α-cristobalite SiO2(101) with 4.9 single silanols per nm², C atom (in C3H9Si; bonded to 3 H and Si; one of 3 alike) of the adsorbed product of the step O-H* + SiMe3Cl → O-SiMe3* + HCl, coverage 0.61 per nm² | r²SCAN on r²SCAN+rVV10 geometries (remark: the product may have lower forms) | Bader charge of C (ground state) -0.81 e | Bader charge of C (with the core hole, counting its charge) -1.39 e | adsorbate's gain of Bader electrons with the core hole (which overstates the charge transfer) 0.06 | range of the initial-state C 1s shifts over the like atoms (highest less lowest) 0.12 eV